Simulation summary

| formula | space group | method | volume [Å³ per atom] |
|---|---|---|---|
| CaPb2SnTe4 | P4/mmm | PBEsol | 32.5 |
| LuAlTa2O8 | P2 | r²SCAN | 11.3 |